LaScO$_{3}$(001) (Pnma)/Ni(110) (Fm-3m) by r²SCAN+rVV10 (remark: an idealized interface; this method failed its lab check) → clamped-ion inverse interface capacitance -0.8 m²/F, excess equivalent oxide thickness Δt$_{eq}$ at fixed ionic positions -0.3 Å
I-42m Zr3GeO8(001) on Fm-3m Ni(100) by r²SCAN+rVV10 (remark: an idealized interface; this method failed its lab check) → clamped-ion inverse interface capacitance -1.1 m²/F, excess equivalent oxide thickness Δt$_{eq}$ at fixed ionic positions -0.4 Å
Pbca HfO2(010) on Im-3m Fe(110) by r²SCAN+rVV10 (remark: an idealized interface; this method failed its lab check) → clamped-ion inverse interface capacitance -1.7 m²/F, excess equivalent oxide thickness Δt$_{eq}$ at fixed ionic positions -0.6 Å
HfSiO$_{4}$(110) (I4$_{1}$/amd)/RuAl(100) (Pm-3m) by r²SCAN+rVV10 (remark: an idealized interface; this method failed its lab check) → clamped-ion inverse interface capacitance -0.2 m²/F, excess equivalent oxide thickness Δt$_{eq}$ at fixed ionic positions -0.1 Å
Al$_{2}$O$_{3}$(0001) (R-3c)/monolayer MoS$_{2}$ by r²SCAN+rVV10 (remark: an idealized interface; this method failed its lab check) → clamped-ion inverse interface capacitance 3.7 m²/F, excess equivalent oxide thickness Δt$_{eq}$ at fixed ionic positions 1.3 Å
SiO$_{2}$/Si(100), rough model by r²SCAN+rVV10 (remark: an idealized interface; not checked against measurements) → clamped-ion inverse interface capacitance 9.8 m²/F, excess equivalent oxide thickness Δt$_{eq}$ at fixed ionic positions 3.4 Å
BN(110) (F-43m)/Pt(100) (Fm-3m) by r²SCAN+rVV10 (remark: an idealized interface; this method failed its lab check) → clamped-ion inverse interface capacitance -1.6 m²/F, excess equivalent oxide thickness Δt$_{eq}$ at fixed ionic positions -0.6 Å
Pm-3m LaAlO3(110), distorted by relaxation, on Fm-3m Rh(110) by r²SCAN+rVV10 (remark: an idealized interface; this method failed its lab check) → clamped-ion inverse interface capacitance 0.3 m²/F, excess equivalent oxide thickness Δt$_{eq}$ at fixed ionic positions 0.1 Å